* chalcopyrite BCuS2: DFT-r2SCAN in-plane (ab) hole effective mass 1.0 m_0, c-axis hole mass m_h,c 0.91 m_0
* FeSSe [Pmn21]: DFT-r2SCAN c-axis hole mass m_h,c 0.58 m_0, hole effective mass along the a axis 1.4 m_0, hole effective mass along b 1.5 m_0
* C12H12CuN8 [P-1]: r2SCAN+rVV10 m_h at 20° to [100] 6.1 m_0, hole mass 10° off [101] 14 m_0, hole effective mass at 12° from the normal to the ac plane 42 m_0
* SrNbO2N [P42/mcm]: DFT-r2SCAN in-plane (ab) hole effective mass 0.29 m_0, c-axis hole mass m_h,c 4.8 m_0
* Cu2ZnO3 [Pmmn]: DFT-r2SCAN hole effective mass along the a axis 0.60 m_0, hole effective mass along b 8.3 m_0, c-axis hole mass m_h,c 19 m_0
* Ca6Cl2HN3 [P-3m1]: DFT-r2SCAN in-plane (ab) hole effective mass 4.5 m_0
* Br2ILi6N [C2/m]: DFT-r2SCAN m_h at 3° to [100] 2.0 m_0, hole effective mass along b 7.7 m_0, hole effective mass at 3° from the c* axis 16 m_0
* B2Ba2Mg2O10Te [Cmce]: DFT-r2SCAN hole effective mass along the a axis 2.5 m_0, hole effective mass along b 20 m_0, c-axis hole mass m_h,c 45 m_0
* LaP5 [P21/m]: DFT-r2SCAN m_h at 8° to [100] 0.49 m_0, hole effective mass along b 0.64 m_0, hole effective mass at 8° from the c* axis 5.2 m_0
* O6TeTiZn [P-31c]: DFT-r2SCAN in-plane (ab) hole effective mass 6.0 m_0, c-axis hole mass m_h,c 4.3 m_0
* Mo3Te2Se4 [P-6m2]: r2SCAN+rVV10 in-plane (ab) hole effective mass 0.76 m_0
* double perovskite HoO6RuSr2: DFT-r2SCAN hole effective mass along b 2.2 m_0, hole effective mass along the a axis 2.5 m_0